When Cd substituting for Cu in 3R beta-CuCNS (R3m) (25% Cd) is calculated with MGGAC (remark: doubtful), the net spin magnetic moment per cell is 0.436 μ_B and the largest atomic spin magnetic moment is 0.118 μ_B.
When the point defect Ga_Mn (next to 4 Co and 4 Mn) in AlCoMn₂ (F4̄3m) (1 out of 16) is calculated with vdW-DF-cx (remark: doubtful: the moment doesn't fit the electron count, so bands are partly filled on this k-mesh), the net spin magnetic moment per cell is 51.85 μ_B and the largest atomic spin magnetic moment is 2.916 μ_B.
We ran r2SCAN+D4 on the point defect B_S⁰ (site 2 of 4) in B₂CaS₄ (Cc) (42-atom simulation cell) and found that its net spin magnetic moment per cell is 1 μ_B.
When the point defect Fe_Ag in AgAlTe₂ (I4̄2d) (1 out of 8) is calculated with SCAN+rVV10, the net spin magnetic moment per cell is 3 μ_B and the largest atomic spin magnetic moment is 2.782 μ_B.
We ran rev-vdW-DF2 on Mg substituting for Ag in AgC4N3 (Cm) (1 in 4) (remark: doubtful: it relaxed to a cell whose proportions differ from the given one's by over 8%) and found that its net spin magnetic moment per cell is 0.332 μ_B and its largest atomic spin magnetic moment is 0.039 μ_B.
When F substituting for O (site 6 of 6) in Sr2H3B5O11 (C2) (1 in 22) is calculated with PBEsol, the net spin magnetic moment per cell is 1 μ_B.
When the point defect Sb_Se (site 2 of 2) in BiCu₂LaO₂Se₂ (P4mm) (1 out of 8) is calculated with r2SCAN+D4 (remark: doubtful), the net spin magnetic moment per cell is 0.333 μ_B and the largest atomic spin magnetic moment is 0.041 μ_B.
We ran r2SCAN on a neutral O vacancy (site 2 of 4) in NaLaTi2O6 (Pmn21) (40-atom cell) (remark: doubtful: the moment doesn't fit the electron count, so bands are partly filled on this k-mesh) and found that its net spin magnetic moment per cell is 1.602 μ_B and its largest atomic spin magnetic moment is 0.109 μ_B.